compound, symmetry, case, functional, remark, result
α-cristobalite SiO2(101) with 4.9 single silanols per nm², -, "band of the Si-O stretch of OH bonded to Si (mixed with the motion of the slab's own bonds; 2 modes per cell) at the reacting site before the step O-SiH2I* + H2O → O-SiH2(OH)* + HI (earlier: SiH2I2 binds at O-H and loses I as HI), 1.6 nm² cell", DFT (PBEsol), such values missed their lab check in r2SCAN+rVV10, intensity-weighted centroid of the harmonic frequencies 929 cm⁻¹
Ga3AlP4 (gallium aluminum phosphide), #215, "As interstitial, alloy with an ordered atomic arrangement", DD-RSH-CAM, a lower state may be missing; a further charge may be stable; this method missed its lab check, q_min (lowest stable charge state) -1 e
the reaction Ti(cyclo[CCHCHCHCH])* → Ti* + cyclo[CCHCHCHCH]* on Al-terminated γ-TiAl(110) precovered with 15.3 Al per nm², -, 1.37 nm² cell, RPBE//rev-vdW-DF2, "the barrier may be far too high, as the path may not begin at the reactant's lowest pose; only an estimate, as no saddle converged", transition-state energy relative to the separately adsorbed products 0.19 eV; difference in gas-referenced transition-state energy between the covered and clean surfaces (covered − clean) -0.68 eV
"TiN(100), N→O substituted (5.6 nm⁻²), from the bare surface", -, "recoil ejection of TiO2 from the surface, 17.42 eV outward normal kick, whole TiO2 moiety with shared ligands, anchored by 3 Ti-N and 8 O-Ti bonds, Ti 0.27 Å below the highest atom, 0.71 nm² cell, 0 K, 1 trajectory", r²SCAN molecular dynamics, -, vertical displacement of TiO2 at 8.35 fs 0.530 Å; vertical displacement of TiO2 at 17.23 fs 1.06 Å; vertical displacement of TiO2 at 26.5 fs 1.55 Å; vertical displacement of TiO2 at 36.37 fs 2.01 Å; vertical displacement of TiO2 at 50.58 fs 2.56 Å; vertical displacement of TiO2 at 63.08 fs 3.00 Å
amorphous In-Ga oxide (In:Ga = 1:5), -, "O atom (bonded to 1 In and 2 Ga; 3.66 Å from the defect) at an O vacancy holding two H (charge +2; as one H on metal and a hydroxyl; the missing O was bonded to 1 In and 2 Ga; nearest metals Ga at 1.8 Å, Ga at 1.9 Å, In at 2.3 Å, Ga at 3.1 Å and Ga at 3.3 Å)", r2SCAN meta-GGA, "not checked against measurements; a learned potential made the glass; without the cell's charged background, about 0.2 eV higher per unit of positive charge; with the core hole its sign may differ", O 1s BE shift (initial state only) vs. mean O BE of the defect-free film 0.35 eV; initial-state O 1s core-level binding energy shift relative to the same atom in the defect-free structure -0.02 eV
gaseous AsCl2Br, -, name: bromodichloroarsine, binary-encounter-Bethe (BEB) theory on Hartree-Fock orbitals with an ωB97M-V threshold, this method missed its lab check, total electron-impact ionization cross section at the peak 13.2 Å²
nickel monosilicide, #62, "V_Ni–O complex, O at a site neighboring 3 Si", r2SCAN meta-GGA, not checked against measurements, interstitial O–vacancy binding energy without zero-point correction (positive = attractive) 2.17 eV; interstitial O–vacancy binding energy including zero-point energy (positive = attractive) 2.17 eV
non-crystalline In–Ga–Zn oxide with [In]:[Ga]:[Zn] = 3:1:1, -, "O atom (bonded to 2 In, 1 Ga and 1 Zn; to 1 In, 1 Ga and 1 Zn without the defect; 2.83 Å from the defect) at an O vacancy holding one H (charge -1; as H on metal; the missing O was bonded to 2 In and 2 Zn; nearest metals Zn at 1.7 Å, In at 2.2 Å, Zn at 2.3 Å, In at 2.6 Å and Zn at 3.7 Å)", HSE06 on r²SCAN geometries, "such values missed their lab check; a learned potential made the glass; it may ionize in a larger cell; metals trap two of the electrons, and in HSE06 such forms are almost never as stable as charge +1", C_Q(¹⁷O) 1.67 MHz
near-interfacial oxygen vacancy in the SiO2/Si(001) system, -, "0.1 Å into the Si from interface 1, total charge 0, reaction: Si-Si + HCl → Si-Cl + H-Si", r2SCAN meta-GGA, one path at one site in one model; not checked against measurements, initial-state energy relative to the isolated neutral site and gas-phase HCl -0.11 eV; energy of the transition state with respect to the neutral site plus free HCl 0.97 eV; energy of the final state with respect to the neutral site plus free HCl 0.19 eV
reaction 2 Co(acac)3(g) + 11 Si2Cl6(g) → Co2Si(s) + 21 SiCl2(g) + 9 C2H2(g) + 12 CO(g) + 24 HCl(g), -, acac: acetylacetonate, rev-vdW-DF2, "this method missed its lab check, putting depositions too far uphill", "electronic reaction energy ΔE_r 88.12 eV; free energy change of the reaction at 200 °C, 1 bar of each gas 42.34 eV; free energy change of the reaction at 300 °C, 1 bar of each gas 33.99 eV; free energy change of the reaction at 400 °C, 1 bar of each gas 25.68 eV"
amorphous LaAlO3, -, one H2 molecule, r²SCAN+rVV10, "not checked against measurements; a learned potential made the glass; for the intact gas, which may also react with the glass; in some cells the gas reacts beyond the saddle, or a lower site may be missing, or a lower path may be missing, or a structure isn't fully relaxed", "median percolation barrier for diffusion through 5 glass cells, each measured from its deepest site 1.24 eV; median ZPE-corrected diffusion barrier over 5 cells, from the most stable site to the highest point of the easiest path through the amorphous network 1.28 eV"
aqueous cleavage of the Si-O bond of Si(SiH3)3-OH (a cluster model of silicon) by acid hydrolysis with H3O⁺, -, "3 added explicit waters, c(etchant) = 1 mol/L, along the associative path", B3LYP-D4/C-PCM, "this method missed its lab check; rough, as its top isn't a saddle; probably too high, as the hydronium must stay beside the bond", Gibbs energy change at 25 °C on going from the structure at the foot of the ωB97M-V barrier to the one at its top 82.1 kJ mol⁻¹